{"formula": "CaCu4In", "sg": "F-43m", "case": "uniaxial strain ε = -1.5% along [001]", "xc": "PBEsol", "remark": "without LO-TO splitting", "highest zone-center phonon frequency [cm⁻¹]": 264}
{"formula": "La2MnO4", "sg": "I4/mmm", "xc": "PBEsol+DMFT", "remark": "not the ground state", "computed band gap [eV]": 1.8}
{"formula": "ZrGeO4", "sg": "Cmmm", "case": "under biaxial strain of -1.5% in the (010) plane", "xc": "TPSS", "energy relative to the unstrained cell [meV/atom]": 11.23, "mean in-plane stress, positive in tension [GPa]": -10.42}
{"formula": "Ti3Pt2Au", "sg": "P4/mmm", "case": "at the lattice parameters of Sc3Pt2Au", "xc": "PBEsol+DMFT", "largest lasting moment of a d shell in the paramagnet [μB]": 0.643, "largest instantaneous moment of a d shell [μB]": 1.740, "mass enhancement of the quasiparticles": 1.473}